Simulation summary

Pt3SeS5, sheet / WC / calculated band gap 1.7 eV
SnPb (#166), optimized from the CuPt prototype / WC / calculated band gap 0.0 eV
InSc2YN4 (#119), +1.5% biaxial strain parallel to (001) / r²SCAN / calculated band gap 1.2 eV
In4Te2SeS (#156) / HSE / calculated band gap 0.9 eV
Ge2SeTe, sheet, -1% in-plane uniaxial strain perpendicular to the shortest lattice vector / PBE0@PBE / calculated band gap 1.6 eV
MoWNb (#42) / optB88-vdW / calculated band gap 0.0 eV
SnVS2Se2 (#156), +1.6% biaxial strain parallel to (0001) / r²SCAN+rVV10 / calculated band gap 0.0 eV
CuAgCl2 (#156) / GW (G₀W₀@PBE) / calculated band gap 1.1 eV